- Hf3TiO8 in P-1: r2SCAN, of the electrons alone, at long wavelengths linear birefringence 0.107, refractive index 2.245
- Pd₃S₄(111) in Fd3̄m, cubic: RPBE E_vac − E_F 4.9 eV
- BaAgInSn2 in I4mm, (110) surface: r2SCAN+rVV10 E_vac − E_F 3.4 eV
- rhombohedral As₂Te₃, Cd interstitial: the study of a defect (r2SCAN+rVV10, against HSE06's band edges) E_form (mid-gap Fermi level, growth conditions favoring the defect) 1.27 eV, interstitial formation energy at mid-gap (elemental reference) 0.24 eV
- Y₅Pb₄ in Cmce, orthorhombic: r2SCAN meta-GGA net magnetic moment μ 0.0 μB per atom
- TlAsO3 in R-3: HSE06 hybrid DFT calculated E_g^dir 3.82 eV
- HfCoGe₂ in Pbam, orthorhombic: GGA-PBEsol calculated band-gap energy 0.0 eV
- Mg₃₁WC₄₈ in Cm, monoclinic: r2SCAN meta-GGA net magnetic moment μ 0.0 μB per atom